{"formula": "amorphous InGaZnO4", "case": "O atom (bonded to 2 Ga and 1 Zn; to 1 In and 2 Ga without the defect; 2.06 Å from the defect) at an O vacancy (charge +2; the missing O was bonded to 1 Ga and 3 Zn; nearest metals Zn at 2.1 Å, Zn at 2.1 Å, Ga at 2.1 Å, Zn at 2.3 Å and Ga at 3.1 Å)", "xc": "HSE06 on r2SCAN geometries", "remark": "such values missed their lab check; a learned potential made the glass", "¹⁷O quadrupole coupling C_Q (eQV_zz/h) [MHz]": 4.77}